Within r²SCAN, Mn2VTi (space group Fm-3m) is found to have a Js of 0.19 T and a Fermi-level spin polarization of -67 %.